Calculated properties

fluorinated α-Al2O3(1-102), with 8.2 terminal F and 8.2 bridging F per nm², surface F atom (bonded to 3 Al; 1.5 Å below the surface's top heavy atom; one of 10 alike) | r2SCAN+rVV10 (remark: the surface is metastable, as it has a lower form) | shortest F–Al bond length: 1.86 Å | largest bond length d(F–Al): 2.05 Å